Simulation summary

When the dication [In(C2F3O2)(H2O)5]²⁺ in water (octahedral, singlet, ligand bound by 1 carboxyl O; ligand, in any protonation state: trifluoroacetate) is calculated with ωB97M-V/SMD//B3LYP-D4 with no outer waters, the In–ligand Wiberg bond order (carboxyl O donor) is 0.38, the In–Ow Wiberg bond index (min) is 0.31 and the greatest In–Ow Wiberg index among the water ligands is 0.34.